DFT results

- Pb1 Se2 (I4/mcm), iridium dopant on a lead site, 1 in every 8 substituted: DFT (PBEsol) calculated HOMO-LUMO energy gap ΔEHL 0.000 eV
- Bi1 Sc4 Se1 Te2 (P2/m), sulfur dopant on a selenium site, 1 in every 4 substituted: HSE06 hybrid DFT substitutional energy -0.74 eV